At the RPBE on r2SCAN geometries level, Mo-for-Ru substitution in amorphous Ru37Ta37N26 (averaged over the different sites) (remark: not checked against measurements; a learned potential made the glass; only 2 sites gave a value; sites were chosen for an easy hop of the host's atom) shows a binding energy of the solute–V_Ru pair at neighbouring sites (positive = bound) of 0.12 eV, an energy barrier for hopping into an adjacent Ru vacancy of 0.97 eV and a ΔQ relative to Ru self-diffusion (ΔEm − Eb, vacancy mechanism, Eb > 0 for attraction) of -0.51 eV.